DFT results

Compound  Space group  Case  Functional  Remark  Result
3C-SiC  -  C(i), spin state with total moment 0 μB for defect charge +2 and 1 μB for defect charge +1  DD-r2SCAN  a lower electronic state was found; such values missed their lab check  spectral width of the emission at T = 0 K (e⁻ capture, initial q = +2) 0.48 eV; FWHM at 0 K of the luminescence from hole capture by a centre of charge +1 0.45 eV
wurtzite AlN  -  Pt(Al), spin state with total moment 2 μB for defect charge +1 and 3 μB for defect charge 0  r²SCAN  such values missed their lab check  spectral width of the emission at T = 0 K (e⁻ capture, initial q = +1) 0.46 eV; FWHM at 0 K of the luminescence from hole capture by a centre of charge 0 0.41 eV
beta-Ga2O3  C2/m, #12  (Al(Ga) + V(O)) complex, O site with 3 Ga neighbours at a mean 1.91 Å and Ga site with 6 O neighbours at a mean 2.00 Å, magnetic moment 0 μ_B at q = +2 and 1 μ_B at q = +1, metastable configuration at q = +2  DD-r2SCAN  one charge is never the lowest (negative U); the pair isn't bound at some charges; one vibration describes it poorly; the host also self-traps holes; such values missed their lab check  FWHM at 0 K of the luminescence from hole capture by a centre of charge +1 0.50 eV
m-HfO2  -  (V(O) + H(i)) complex, O site type: 4 × Hf at mean 2.20 Å, spin polarization 1 μB at q = 0 and 0 μB at q = -1, metastable minimum used for q = 0  HSE  one charge is never the lowest (negative U); one vibration describes it poorly; the host also self-traps holes; such values missed their lab check  FWHM at 0 K of the luminescence from hole capture by a centre of charge -1 0.48 eV